K3H2F [I4/mmm] was studied in DFT (r2SCAN), where its length of lattice vector a equals 3.896 Å and its cell parameter along the c axis equals 16.55 Å.
Within DFT (r2SCAN), Zn substituting for Cu (next to 3 Au, 5 In and 6 Ni) in Ni5AuCu2In4 [P3m1] (1 in 6) is found to have a ΔE_sub of -0.19 eV.
Ni7Fe2 [#162] was studied in hybrid DFT (HSE06), where its electronic density of states near the Fermi level (within about 0.4 eV) equals 0.243 states/eV per atom, its DOS spin polarization near EF equals -10.76 % and its maximum local spin moment equals 3.334 μ_B.
A substitutional I impurity at the Te site (I_Te) in In2Te [#164] (site fraction 1/9) was studied in DFT (PBEsol) (remark: doubtful), where its electronic density of states near the Fermi level (within about 0.4 eV) equals 0.315 states/eV per atom.